TiPt2S2Se4 (space group P3m1), under biaxial strain of -0.5% in the (0001) plane
functional: r²SCAN+D3(BJ)
theoretical band gap: 0.0 eV